| compound | space group | functional | shear modulus [GPa] | Young's modulus [GPa] | measured |
|---|---|---|---|---|---|
| RhYGe | Pnma, no. 62 | r²SCAN+rVV10 | 62 | 162 | - |
| Na$_{2}$TeI$_{6}$ | P2$_{1}$/c, no. 14 | r²SCAN+rVV10 | 8 | 20 | - |
| InZn$_{2}$AgSe$_{4}$ | Pc, no. 7 | r²SCAN+rVV10 | 20 | 53 | - |
| RhTa | P4/mmm, no. 123 | DFT (r2SCAN) | 88 | 238 | - |
| Ca2La4Ni3N6 | I4/mmm | DFT (r2SCAN) | 53 | 137 | - |
| TiSc$_{3}$O$_{2}$N$_{2}$ | P4/mmm, no. 123 | DFT (r2SCAN) | 154 | 371 | - |
| BiTlTe$_{2}$ | R$\bar{3}$m, no. 166 | r²SCAN+rVV10 | 20 | 51 | - |
| YGeRuO$_{6}$ | P$\bar{3}$1c, no. 163 | DFT (r2SCAN) | 78 | 204 | - |
| Ga$_{4}$AgGeSb$_{3}$ | P$\bar{4}$3m, no. 215 | r²SCAN+D4 | 31 | 80 | - |
| In$_{2}$RhCo$_{3}$Ti$_{2}$ | P4/nmm, no. 129 | DFT (PBEsol) | 75 | 197 | - |
| RuCo$_{5}$La$_{4}$ | P$\bar{1}$, no. 2 | DFT (r2SCAN) | 14 | 39 | - |
| Fe$_{3}$Ni$_{3}$O$_{8}$ | R$\bar{3}$m, no. 166 | DFT (r2SCAN) | 60 | 165 | - |
| NaI | P6$_{3}$/mmc, no. 194 | DFT (r2SCAN) | 10 | 24 | NaI (Fm-3m): Young's modulus = 22 GPa; NaI (cubic, Fm-3m): shear modulus = 8.5 GPa (293 K, polycrystal average from single-crystal data) |
| BeV$_{12}$Nb$_{4}$SiB$_{8}$ | P4/mcc, no. 124 | DFT (r2SCAN) | 174 | 417 | - |
| FeCoNi2Al2 | P-3m1 | DFT (r2SCAN) | 81.9 | 212 | - |
| Fe5Co3Ni2 | P2/m | DFT (r2SCAN) | 92 | 239 | - |
| CrCuO$_{4}$ | Cmcm, no. 63 | DFT (r2SCAN) | 41 | 106 | - |
| YGePo | P$\bar{3}$m1, no. 164 | DFT (r2SCAN) | 10 | 27 | - |
| In$_{5}$Fe$_{4}$MnO$_{15}$ | Cmcm, no. 63 | r²SCAN+U | 74 | 197 | - |
| VBa$_{2}$O$_{4}$ | I4/mmm, no. 139 | r²SCAN+U | 51 | 131 | - |
| AlVB$_{2}$O$_{6}$ | R$\bar{3}$, no. 148 | r²SCAN+U | 123 | 310 | - |
| AlReMoSi$_{3}$ | P4$_{2}$/mnm, no. 136 | DFT (r2SCAN) | 181.9 | 428 | - |
| TiWF6 | P-1 | DFT (r2SCAN) | 17 | 41 | - |
| MgGeO$_{3}$ | P6$_{3}$/mmc, no. 194 | DFT (r2SCAN) | 73 | 191 | - |